When CoIr2PdGe4 (Pm) is calculated with PET-OMat-S (machine-learned potential), the formation energy is -0.35 eV per atom.